Calculated properties

Calculations on In3P2Sb in No. 156 with PBE yield a ΔEf of -0.15 eV/atom.

With SevenNet-0+D3(BJ) (machine-learned potential), we obtain for ordered HgS0.8Se0.2 in No. 44 a ΔEf of -0.20 eV/atom.

With SevenNet-l3i5+D3(BJ) (machine-learned potential), we obtain for MgTiSe3 in P4mm a ΔEf of -0.77 eV/atom.

Calculations on Zn7S4Se3 in No. 160 (ordering with R3m symmetry, 14% of pairs unlike) with PET-MAD-S 1.6 (machine-learned potential) yield a ΔEf of -0.95 eV/atom.

With WC, we obtain for Sc3Al2InN6 in No. 2 (ordering with P-1 symmetry, 43% of pairs unlike) (remark: doubtful: it includes the strain energy of another functional's geometry) a ΔEf of -1.34 eV/atom.

With PBE+D3(BJ), we obtain for Ta2HfMoSe8 in No. 156 a ΔEf of -0.83 eV/atom.

With PBEsol, we obtain for CuGaW2O8 in No. 3 a ΔEf of -1.88 eV/atom.

With MACE-MPA-0 (machine-learned potential), we obtain for NiPt3Ge2Si2 in No. 6 a ΔEf of -0.54 eV/atom.

With r2SCAN, we obtain for ordered Ta0.5Nb0.5P in No. 44 (ordering with Imm2 symmetry, 17% of pairs unlike) a ΔEf of -1.06 eV/atom.

With PET-OMAD-S (machine-learned potential), we obtain for Hg4SSe3 in P3m1 a ΔEf of -0.19 eV/atom.

With PBEsol, we obtain for Zr2VC in No. 194 a ΔEf of -0.20 eV/atom.

Calculations on BiScPI in No. 156 with PBE+D3(BJ) yield a ΔEf of -0.36 eV/atom.

With PET-MAD-S 1.6 (machine-learned potential), we obtain for GeSi3C3Sn in No. 25 a ΔEf of 0.16 eV/atom.

Calculations on In2SeS in Pmn21 with WC (remark: doubtful: it includes the strain energy of another functional's geometry) yield a ΔEf of -0.53 eV/atom.

With PET-OMat-S (machine-learned potential), we obtain for PdCu3 in No. 47 a ΔEf of -0.08 eV/atom.

Calculations on MoPtS4 in No. 10 with rev-vdW-DF2 yield a ΔEf of -0.46 eV/atom.